Calculated properties

Crystal & Method & Bader charge on the adsorbate (net) [e] & Work function shift on adsorption at 1 adsorbate per 1.19 nm² [eV] & Largest harmonic frequency of the adsorbed species [cm-1] \\
\hline
CHCC(ads) on Ir(100) & rev-vdW-DF2 & -0.52 & -0.34 & 3142 \\